Simulation summary

optB86b-vdW run on a bilayer of WSSe (S-W-Se from the bottom) on WSSe (Se-W-S from the bottom) sliding from AbA BcB to AbA CaC stacking, at +4% biaxial strain, sites lettered from the bottom, anions in capitals (remark: not checked against measurements; sensitive to the choice of valence shells) finished: interlayer binding energy E_b = 24.35 meV/Å^2, energy barrier to lateral sliding of the layers = 18.18 meV per unit cell, area-normalized sliding barrier = 1.859 meV/Å^2, τ_max for interlayer sliding = 485 MPa
rev-vdW-DF2 run on otherwise H-terminated Si(110), band of the twist of SiH2 bonded to C and Ge (mixed with the rock of CH3 bonded to Si; one mode per cell) at the reacting site after the step SiH3CH3(g) → SiH2CH3* + H* (at two bonded surface atoms (bare Ge and bare Ge)), 1.3 nm² surface cell (remark: the product may have lower forms) finished: harmonic wavenumber = 587 1/cm
r²SCAN with semicore states run on amorphous oxide with a metal composition of In:Ga:Zn = 3:2:1, In atom (bonded to 6 O at 2.08 to 2.35 Å), quenched, defect-free, sample ID 3 (remark: such values missed their lab check, which had only other elements; a learned potential made the glass) finished: quadrupole coupling constant C_Q of ¹¹⁵In = -251 MHz
HSE run on HfZrO4 (space group Pc), W on Hf's site next to a vacancy of O, polar orthorhombic phase, Hf and Zr in alternate (001) planes, charge 0, spin 1, on the O site with 2 Hf and 2 Zr at a mean 2.19 Å, about C1 symmetry, nucleus: Hf with 7 O at 2.05 to 2.25 Å, 3.49 Å from the atom with the most spin (remark: hardly checked against measurements for such a metal; the isotropic part lacks core polarization) finished: principal component of A(¹⁷⁷Hf) with the smallest absolute value = 6.70 MHz, ¹⁷⁷Hf HFC principal value A_ii (second largest in magnitude) = 7.04 MHz, principal component of A(¹⁷⁷Hf) with the largest absolute value = 8.07 MHz
r²SCAN molecular dynamics run on clean (110) surface of molybdenum, one impact of a neutral 25 eV H atom, normal impact, in-plane distance from the aim point 0.87 Å for outermost-layer Mo and 0.84 Å for Mo at depth 2.1 Å, sample at 0 K, depths referenced to the topmost host atom, negative outward (remark: one trajectory, not a mean; leaves out the loss to the electrons, which may be larger) finished: kinetic energy of the substrate at t = 0.1 fs = 0.00 eV, kinetic energy of the substrate at t = 1 fs = 0.00 eV, kinetic energy of the substrate at t = 1.9 fs = 0.00 eV, kinetic energy of the substrate at t = 2.8 fs = 0.00 eV, kinetic energy of the substrate at t = 3.8 fs = 0.07 eV, kinetic energy of the substrate at t = 4.7 fs = 0.14 eV
r²SCAN + spin-orbit coupling + a Boltzmann size-effect model run on YCoGe2 (space group Cmcm), orientation-averaged, single crystal, diffuse surface scattering (p = 0) (remark: not checked against measurements; its bulk resistivity comes from a calculation that missed its lab check) finished: 295 K resistivity of a 5 nm-thick film = 51.4 uOhm cm, 295 K resistivity of a 10 nm-thick film = 40.9 uOhm cm, 295 K resistivity of a 20 nm-thick film = 35.5 uOhm cm, 295 K resistivity of a 50 nm-thick film = 32.5 uOhm cm
PBE0-D3(BJ)//ωB97X-D3(BJ) run on gaseous Zr(vinyl)(NMe2)3, name: tris(dimethylamido)(vinyl)zirconium (remark: not checked against measurements) finished: VIE = 7.37 eV, adiabatic ionisation energy to the rearranged cation = 6.79 eV
HSE06-D3(BJ)//r²SCAN+rVV10 run on hydroxylated hexagonal La2O3(0001) at a coverage of 10.0 OH per nm², reaction O-H* + ZrCl4 → O-ZrCl3* + HCl (first ligand exchange), 1.20 nm² supercell (remark: not checked against measurements) finished: ΔE_rxn from the separated reactants to the separated products = -2.89 eV, E(separated products, best site found) − E(separated reactants) = -3.08 eV, energy of reaction from isolated reactants to adsorbed products, before any product desorbs = -3.60 eV, energy cost of desorbing the gaseous product from the surface = 0.71 eV
HSE run on wurtzite GaN (space group P63mc), Fe on Ga's site next to Sc on Ga's site, charge +1, spin 2, about C1 symmetry, nucleus: Ga with 4 N at 1.93 to 2.00 Å, 3.18 Å from the atom with the most spin (remark: the isotropic part lacks core polarization) finished: isotropic hf interaction constant a of ⁶⁹Ga = 17.3 MHz, ⁶⁹Ga anisotropic hyperfine parameter b (A∥ = a + 2b) = 1.50 MHz
r²SCAN+rVV10 on rescaled rev-vdW-DF2 geometries run on Pd-substituted NiSi2(111) (Si-terminated, one Si → Pd, site depth 1.4 Å) (remark: the same calculation in rev-vdW-DF2 missed its lab check on pure metals) finished: Pd-for-Si substitution energy vs. solid palladium and silicon = 0.06 eV, energy of segregation from the corresponding site 4.6 Å deep to this site (negative if favorable) = 0.49 eV
optB86b-vdW on r²SCAN geometries run on Mo3Al (space group Pm-3n), Ga migration by the vacancy mechanism, starting from Ga on Mo's site and a vacancy of Mo, whose lowest pair has Ga moved to Al's site (remark: not checked against measurements; an upper bound; activation energies built on it missed their lab check) finished: activation energy for migration in three dimensions = 3.23 eV, highest transition-state energy among the impurity hops, referenced to the ground-state impurity–vacancy complex = 1.97 eV
RPBE//rev-vdW-DF2 run on RhCl(CO)2 adsorbed on Rh(100) (remark: the same calculation in rev-vdW-DF2 missed its lab check; some starts fell apart, so it may be short-lived) finished: chemisorption or physisorption energy (negative if bound) = -2.44 eV, energy of formation from Rh(s), CH4(g), H2O(g), HCl(g) and H2(g) = 2.20 eV
r²SCAN with half a core hole run on a-InGaO (In:Ga = 2:1), O atom (neighbours Ga at 1.86 Å (which has 4 O), In at 2.11 Å (5 O), In at 2.11 Å (6 O); 2.78 Å from the defect) at an O vacancy (charge +2; the missing O was bonded to 3 In and 1 Ga; nearest metals In at 2.4 Å, Ga at 2.5 Å, In at 2.5 Å, In at 2.6 Å and Ga at 3.3 Å), convolved with a 1 eV broadening function, energies calibrated on the observed peak of ZnO (remark: such values missed their lab check; a learned potential made the glass; includes a lasting rearrangement of the glass) finished: rising-edge energy at 0.25 Mb in the O K-edge absorption spectrum = 531.57 eV, centroid energy of the O K-edge absorption spectrum between 528 and 548 eV = 538.74 eV, E_peak (O K-edge XAS, peak 1 of 3) = 533.8 eV, energy of the 2nd of 3 maxima in the oxygen K-edge X-ray absorption spectrum = 538.4 eV, E_peak (O K-edge absorption, peak 3 of 3) = 541.9 eV
r²SCAN ΔSCF on r²SCAN+rVV10 geometries run on hydroxylated (0001) surface of α-Al2O3 with a bridging OH density of 15.3 nm⁻², C atom (in C4H10AlO3; bonded to 2 H, C and Al; one of 2 alike) of the adsorbed product of the step O-AlEt2* + O3 → O-AlEt(CH2CH2-OOOH)* (earlier: AlEt3 monomer binds at O-H and loses Et as C2H6), at a coverage of 0.73/nm² (remark: not checked against measurements; the product may have lower forms) finished: C 1s binding energy minus that of C with bonds to 2 H, C and Al in triethylaluminium vapour = -2.03 eV, initial-state contribution to the C 1s core-level shift relative to C bonded to 2 H, C and Al in gaseous AlEt3 = -1.22 eV, core-hole screening contribution to the C 1s BE shift, referenced to C bonded to 2 H, C and Al in gaseous Al(C2H5)3 = -0.81 eV
RPBE on r²SCAN geometries run on Au (space group Fm-3m), sodium impurity atoms dissolved (remark: the same calculation in r2SCAN missed its lab check on differences between solutes) finished: equilibrium activation energy for diffusion by the vacancy mechanism, relative to its most stable site = 0.70 eV
harmonic transition-state theory on rev-vdW-DF2 run on reaction Mo((CH3)3CN)2(N(CH3)2)* → Mo((CH3)3CN)(N(CH3)2)* + (CH3)3CN* on Mo/Si-terminated tetragonal MoSi2(110) (remark: this method missed its lab check on barriers; the saddle has no imaginary mode on a rigid slab) finished: base-10 logarithm of the forward reaction rate constant in s⁻¹ at 200 °C = 5.4, base-10 logarithm of the forward reaction rate constant in s⁻¹ at 300 °C = 6.7, base-10 logarithm of the forward reaction rate constant in s⁻¹ at 400 °C = 7.6, 300 °C reverse rate constant per site at unit coverages, log10(k/s⁻¹) = -1.9
ωB97M-V//ωB97X-D3(BJ) run on gas-phase conversion of GeClI3 to GeI4 via protonolysis by HI with release of HCl finished: Eckart tunneling correction factor for the highest transition state at 100 °C = 1.1, Eckart tunneling correction factor for the highest transition state at 200 °C = 1.1, Eckart tunneling correction factor for the highest transition state at 300 °C = 1.1, Eckart tunneling correction factor for the highest transition state at 400 °C = 1
HSE06 on r²SCAN geometries run on amorphous oxide with a metal composition of In:Ga:Zn = 1:3:6, O atom (bonded to 1 In, 1 Ga and 1 Zn; 2.73 Å from the defect) at an O vacancy holding one H (charge -1; as H on metal; the missing O was bonded to 1 In, 1 Ga and 2 Zn; nearest metals Zn at 1.6 Å, Zn at 1.8 Å, Ga at 2.2 Å, In at 2.3 Å and Zn at 2.6 Å) (remark: such values missed their lab check; a learned potential made the glass; it may ionize in a larger cell; metals trap two of the electrons, and in HSE06 such forms are almost never as stable as charge +1) finished: ¹⁷O QCC (C_Q) = 5.76 MHz
PBE0-D3(BJ) on r²SCAN+rVV10 geometries run on amorphous carbon-doped silicon oxide (SiCOH) with a methyl/Si molar ratio of one third (represented by Si30C10O55H30), one HCl molecule, single-cell bottleneck, center-to-nearest-atom distance 1.07 Å in the pristine glass, closest approach 1.76 Å between H and O (remark: not checked against measurements; the glass is a bond-switching model; one of the path's saddles is unconfirmed, so the barrier may be too low; the top is approximate, as no saddle converged) finished: permeation activation energy E_P (maximum along the most favorable pathway through the glass, measured from the free gas) = 0.30 eV, E_TS − E_min for diffusion (TS: highest point of the easiest path through the glass, min: lowest-energy site) = 0.74 eV
PBEsol on r²SCAN geometries run on Ni3Si (space group Pm-3m), Ge diffusion by exchange with a vacancy, from Ge_Ni plus V_Ni, ground-state pair has Ge moved to the Si sublattice, rich-limit chemical potentials from the elements or vanishing vacancy formation energy, competing compounds neglected (remark: the same calculation in r2SCAN missed its lab check; an upper bound; diffusion in real samples may be far faster) finished: Ni-rich activation energy for diffusion via equilibrium vacancies = 2.49 eV, Si-rich activation energy for diffusion via equilibrium vacancies = 1.78 eV
r²SCAN on HSE06 geometries run on alpha-quartz SiO2 (space group P3221), substitutional Pb impurity at the Si site, charge -1, spin 1/2, about C1 symmetry, nucleus: O with 1 Si at 1.58 Å and 1 Pb at 2.10 Å, 2.1 Å from the atom with the most spin finished: ¹⁷O C_Q = -3.90 MHz, N↑ − N↓ in the atom's Voronoi cell = 0.104 electrons
DD-r²SCAN run on monoclinic HfO2, pair made of a substitutional Sn impurity at the Hf site and interstitial H, μ_tot(q = -1) = 0 μB, μ_tot(q = -2) = 1 μB, q = -2 in a metastable atomic configuration (remark: one charge is never the lowest (negative U); the pair isn't bound at some charges; from an extrapolated curve; such values missed their lab check) finished: ΔE_rel at q = -2, initial geometry q = -1 = 1.13 eV, S (q = -2, from the q = -1 geometry) = 25
DD-PBE0 on HSE06 geometries run on rutile TiO2 (space group P42/mnm), pair made of a substitutional Mg impurity at the Ti site and the O vacancy, charge -1, spin 1/2, about C1 symmetry, nucleus: Ti with 6 O at 1.92 to 2.00 Å, 3.58 Å from the atom with the most spin, mean of 2 alike (remark: hardly checked against measurements for such a metal; much of the isotropic part may be the PAW potential's error; the orbital term is left out, and may be large) finished: ⁴⁷Ti Fermi contact term a_iso = -1.92 MHz
r²SCAN molecular dynamics run on rearranged form of bare β-Si3N4(0001), recoil ejection of Si from the surface, kick along the outward normal to the Si atom, which has 3 Si-N bonds to the surface and lies 0.66 Å below the highest atom, 1.50 nm² cell at 0 K, one trajectory after a recoil of 17.81 eV, the departing fragment being the kicked atoms with any ligands that hung on them, less any that have broken away finished: m_sph of the departing fragment at t = 44.06 fs = 0.32 μB, m_sph of the departing fragment at t = 58.09 fs = 0.13 μB, m_sph of the departing fragment at t = 76.22 fs = 0.02 μB, m_sph of the departing fragment at t = 87.84 fs = 0.25 μB
ωB97M-V/SMD//B3LYP-D4 run on second saddle point on the aqueous OH⁻ cleavage path of the Si-Si bond of Si(OH)3-SiF3 (cluster model of silicon), 3 further explicit waters, etchant at 1 mol/L, associative path; at this point: Si-Si breaks finished: Si-Si Wiberg bond order (bond to the leaving group) = 0.40, intrinsic atomic orbital partial charge on the central silicon atom = 1.75 e, net atomic charge of the leaving Si from IAO population analysis = 1.19 e
optB88-vdW//rev-vdW-DF2 run on the reaction NH3* → NH2* + H* on Ru(0001) precovered with 9.8 CO per nm², 1.02 nm² cell (remark: the same calculation in rev-vdW-DF2 missed its lab check on clean surfaces' barriers) finished: forward activation barrier from the adsorbed reactant = 1.74 eV, E_a,rev (from separately adsorbed products) = 1.24 eV, TS energy shift, covered minus clean surface, gas-referenced = -0.05 eV
G0W0@ωB97X-D3(BJ)//ωB97X-D3(BJ) run on gaseous CuCl(OH2), name: aquachlorocopper (remark: not checked against measurements) finished: E_B of occupied level 7 (numbered from the HOMO, degenerate levels grouped) = 18.2 eV, E_B of occupied level 8 (numbered from the HOMO, degenerate levels grouped) = 21.6 eV, E_B of occupied level 9 (numbered from the HOMO, degenerate levels grouped) = 22.5 eV, E_B of occupied level 10 (numbered from the HOMO, degenerate levels grouped) = 35.2 eV
LAK with a full core hole on r²SCAN geometries run on a-GaZnO (Ga:Zn = 1:2), O atom (neighbours Ga at 1.82 Å (which has 4 O), Ga at 1.89 Å (4 O), Zn at 2.00 Å (4 O)), quenched, defect-free, sample ID 5, 1 eV broadening applied, energy calibrant: measured ZnO peak (remark: not checked against measurements; a learned potential made the glass) finished: absolute height of the 1st of 3 peaks in the oxygen K-edge absorption spectrum = 1.09 Mb, O K-edge XANES peak height (absolute cross section, 2nd of 3 peaks) = 0.61 Mb, O K-edge XANES intensity at the top of peak 3 of 3 (as a cross section) = 0.40 Mb
harmonic transition-state theory on RPBE//rev-vdW-DF2 run on elementary step SiH2Cl2(ads) → SiH2Cl(ads) + Cl(ads) on Ni-terminated δ-Ni2Si(100) (cell axes b < a < c) at Ni precoverage of 22.9 nm⁻², supercell area of 1.05 nm² (remark: an adsorbed state may be short-lived; it may split as it lands; the path may rise further; only an estimate, as no saddle converged; further bonds break past the saddle) finished: base-10 logarithm of the forward reaction rate constant in s⁻¹ at 200 °C = 11.5, base-10 logarithm of the forward reaction rate constant in s⁻¹ at 300 °C = 11.7, base-10 logarithm of the forward reaction rate constant in s⁻¹ at 400 °C = 11.8
PBEsol on r²SCAN geometries run on Re (space group P63/mmc), Sb diffusion by exchange with a vacancy, substitutional on the Re site, paired with V_Re (remark: the same calculation in r2SCAN missed its lab check on differences between solutes) finished: intrinsic diffusion activation energy (equilibrium vacancies) = 4.95 eV, activation energy of diffusion at a fixed vacancy concentration = 1.46 eV
r²SCAN run on yttrium in place of an ruthenium atom in amorphous Ru46W28N26, averaged over the different sites (remark: not checked against measurements; a learned potential made the glass; the glass settled further at some sites; only 1 site gave a value; sites were chosen for an easy hop of the host's atom) finished: vacancy-mediated migration barrier into an adjacent Ru vacancy = 0.45 eV
PBE0-D3(BJ)//ωB97X-D3(BJ) run on gaseous Co(acac)(CO), name: (acetylacetonato)(carbonyl)cobalt (remark: not checked against measurements; the double hybrid and the other functionals disagree) finished: electron affinity (vertical) = 0.38 eV, adiabatic electron affinity (EA_a) = 0.62 eV